DFT results

Compound & Space group & Case & Theory & Result \\
\hline
Heusler SnPd₂Hf & - & - & rev-vdW-DF2 & near-Fermi-level density of states (DOS, window half-width ≈ 0.4 eV) 0.415 states/eV per atom \\
A15 V3Ge & Pm-3n & - & vdW-DF-cx & near-Fermi-level density of states (DOS, window half-width ≈ 0.4 eV) 1.297 states/eV per atom \\
orthorhombic AuPtBaAs₂ & Cmme, orthorhombic & - & vdW-DF-cx & near-Fermi-level density of states (DOS, window half-width ≈ 0.4 eV) 0.302 states/eV per atom \\
monoclinic Sc₆As₅Te & C2/m, monoclinic & - & PBEsol & near-Fermi-level density of states (DOS, window half-width ≈ 0.4 eV) 0.238 states/eV per atom \\
orthorhombic GaZn₅Mn₂ & Pbam, orthorhombic & - & HSE06 & near-Fermi-level density of states (DOS, window half-width ≈ 0.4 eV) 0.301 states/eV per atom; spin polarization P close to the Fermi level -34.37 %; largest single-site spin moment (m_max) 3.792 μ_B \\
tetragonal Rh₂LaP₂ & I4/mmm, tetragonal & - & HSE06 & near-Fermi-level density of states (DOS, window half-width ≈ 0.4 eV) 0.296 states/eV per atom \\
cubic SnTi₃ & Pm-3m, cubic & As substituting for Ti (As_Ti), site fraction 1/24 & r2SCAN & near-Fermi-level density of states (DOS, window half-width ≈ 0.4 eV) 1.249 states/eV per atom \\
tetragonal Ni₂RhIr & I-4m2, tetragonal & Pd substituting for Rh (Pd_Rh), site fraction 1/9 & HSE12 & near-Fermi-level density of states (DOS, window half-width ≈ 0.4 eV) 0.622 states/eV per atom \\
orthorhombic Cu₄La₂MgSi₃ & C222, orthorhombic & - & PBEsol & near-Fermi-level density of states (DOS, window half-width ≈ 0.4 eV) 0.457 states/eV per atom \\
rhombohedral Al₄Ta₂Ti₈C₅Cl & R3m, rhombohedral & pair arrangement: intermediate & HSE06 & near-Fermi-level density of states (DOS, window half-width ≈ 0.4 eV) 0.324 states/eV per atom \\
tetragonal InPt₅Ge & P4/mmm, tetragonal & neutral Pt vacancy defect (Vac_Pt) (12-fold site), 28-atom supercell & MS-PBEl & near-Fermi-level density of states (DOS, window half-width ≈ 0.4 eV) 0.419 states/eV per atom \\
Li2IrSi3 & P63/mmc & neutral Si-on-Li antisite, 36-atom cell & PBEsol & near-Fermi-level density of states (DOS, window half-width ≈ 0.4 eV) 0.206 states/eV per atom \\